Calculated properties

InGeSbTe4 (space group I-4m2)
functional: LDA
density of states N(E) averaged over approximately EF ± 0.2 eV: 0.418 states/eV per atom

SrSnRhO₄ (space group #107)
functional: GGA-PBE
remark: doubtful
density of states N(E) averaged over approximately EF ± 0.2 eV: 0.363 states/eV per atom

TiW₃ (space group #12), +2% uniaxial strain along [010]
functional: GGA-PBEsol
density of states N(E) averaged over approximately EF ± 0.2 eV: 0.691 states/eV per atom
strain-induced change in total energy: 4.799 meV atom⁻¹
uniaxial stress σ (positive in tension): 5.024 GPa

CoNi₃Si₄ (space group #146), -1.5% biaxial strain in the (0001) plane
functional: GGA-PBE
density of states N(E) averaged over approximately EF ± 0.2 eV: 0.302 states/eV per atom
strain-induced change in total energy: 5.173 meV atom⁻¹
avg. in-plane stress (+ = tension): -4.877 GPa